DFT results

[mBEEF] (001) Zr8Au surface [No. 139], 8.4-Å-thick slab: DOS near EF (about ±0.2 eV) = 0.949 states/eV per atom
[HSE06 hybrid DFT] (010) La6P5S surface [No. 12], 18.9-Å-thick slab: DOS near EF (about ±0.2 eV) = 0.217 states/eV per atom
[DFT (PBEsol)] (010) HfTaNiSi2 surface [No. 12], 3.8-Å-thick slab: DOS near EF (about ±0.2 eV) = 0.594 states/eV per atom
[r²SCAN+rVV10] (100) Pt6Ni2Al surface [No. 12], 8.1-Å-thick slab: DOS near EF (about ±0.2 eV) = 0.737 states/eV per atom, spin polarization near EF = -39.56 %, largest on-site spin moment = 1.182 μB
[r2SCAN meta-GGA] ordered In0.5Ga0.5P0.25Sb0.75 [No. 166]: DOS near EF (about ±0.2 eV) = 0.450 states/eV per atom
[DFT (PBEsol)] Co3Pt2NiSi3 [P3m1], (11-20) surface, 7.6 Å film: DOS near EF (about ±0.2 eV) = 0.785 states/eV per atom, spin polarization near EF = -36.98 %, largest on-site spin moment = 0.963 μB
[r2SCAN meta-GGA] HfTi2Sb [No. 63]: DOS near EF (about ±0.2 eV) = 0.728 states/eV per atom
[r²SCAN+SOC] (11-20) Zr2GaC surface [No. 160], 6.6-Å-thick slab: DOS near EF (about ±0.2 eV) = 0.774 states/eV per atom
[r²SCAN+rVV10] (11-20) MgHf2Ni4Al surface [No. 164], 10.3-Å-thick slab: DOS near EF (about ±0.2 eV) = 0.647 states/eV per atom
[r2SCAN meta-GGA] BaY2O2 [I4/mmm], (101) surface, 7.7 Å film: DOS near EF (about ±0.2 eV) = 0.483 states/eV per atom
[optB88-vdW] (001) LaRhIn2 surface [No. 63], 15.8-Å-thick slab: DOS near EF (about ±0.2 eV) = 0.559 states/eV per atom
[optPBE-vdW] VPt4Pd2 [No. 12]: DOS near EF (about ±0.2 eV) = 1.016 states/eV per atom